When intermetallic AgPb (Pm-3m) is calculated with MACE-MPA-0 (machine-learned potential) (remark: without LO-TO splitting), the highest-frequency Γ mode without LO–TO splitting is 64 cm^-1.